TiWN2 [P4/mmm]; PBEsol+DMFT at 600 K with a fixed double counting; magnetic ions' share of the states at the poorer edge of the gap by DMFT, taken as 0 if there is no gap or a wide band sets it: 0.00 %
tetragonal Al3Mn [P4_2/mnm, no. 136], double counting: fixed, bands: pbesol, kelvin: 600; PBEsol+DMFT at 600 K with a fixed double counting; magnetic ions' share of the states at the poorer edge of the gap by DMFT, taken as 0 if there is no gap or a wide band sets it: 0.00 %; mean lasting moment of the Mn atoms by DMFT: 0.87 μB
orthorhombic VMgO3 [Imma, no. 74], double counting: following, bands: r2scan, kelvin: 600; r2SCAN+DMFT at 600 K; magnetic ions' share of the states at the poorer edge of the gap by DMFT, taken as 0 if there is no gap or a wide band sets it: 78 %
trigonal Ti9K9SbTe17 [P3m1, no. 156], double counting: fixed, kelvin: 600; PBEsol+DMFT at 600 K with a fixed double counting; magnetic ions' share of the states at the poorer edge of the gap by DMFT, taken as 0 if there is no gap or a wide band sets it: 0.00 %
hexagonal AlMn2MoTi2C4 [P-6m2, no. 187], double counting: fixed, bands: r2scan, kelvin: 600; r2SCAN+DMFT at 600 K with a fixed double counting; magnetic ions' share of the states at the poorer edge of the gap by DMFT, taken as 0 if there is no gap or a wide band sets it: 0.00 %
orthorhombic Ni2CoFeB2 [Fmm2, no. 42], double counting: fixed, bands: r2scan, kelvin: 600; r2SCAN+DMFT at 600 K with a fixed double counting; magnetic ions' share of the states at the poorer edge of the gap by DMFT, taken as 0 if there is no gap or a wide band sets it: 0.00 %
trigonal Pd3Ni2 [P-3m1, no. 164], u: 3.0, j: 0.4, double counting: fixed, bands: r2scan, kelvin: 600; r2SCAN+DMFT at 600 K with U = 3 eV, J = 0.4 eV and a fixed double counting; magnetic ions' share of the states at the poorer edge of the gap by DMFT, taken as 0 if there is no gap or a wide band sets it: 0.00 %
monoclinic Au2Ag2Mn [C2/m, no. 12], double counting: fixed, bands: r2scan, kelvin: 600; r2SCAN+DMFT at 600 K with a fixed double counting; magnetic ions' share of the states at the poorer edge of the gap by DMFT, taken as 0 if there is no gap or a wide band sets it: 0.00 %; mean lasting moment of the Mn atoms by DMFT: 3.86 μB
tetragonal AgPd4Mn [P4/mmm, no. 123], double counting: fixed, bands: r2scan, kelvin: 600; r2SCAN+DMFT at 600 K with a fixed double counting; magnetic ions' share of the states at the poorer edge of the gap by DMFT, taken as 0 if there is no gap or a wide band sets it: 0.00 %; mean lasting moment of the Mn atoms by DMFT: 4.15 μB
orthorhombic Ti2S [Pnnm, no. 58]; r2SCAN+DMFT at 600 K with a fixed double counting; magnetic ions' share of the states at the poorer edge of the gap by DMFT, taken as 0 if there is no gap or a wide band sets it: 0.00 %
hexagonal AlFe3Ti2 [P6_3/mmc, no. 194], double counting: fixed, bands: pbesol, kelvin: 600; PBEsol+DMFT at 600 K with a fixed double counting; magnetic ions' share of the states at the poorer edge of the gap by DMFT, taken as 0 if there is no gap or a wide band sets it: 0.00 %
trigonal RuCo2Mg3 [P-3m1, no. 164], double counting: fixed, bands: r2scan, kelvin: 600; r2SCAN+DMFT at 600 K with a fixed double counting; magnetic ions' share of the states at the poorer edge of the gap by DMFT, taken as 0 if there is no gap or a wide band sets it: 0.00 %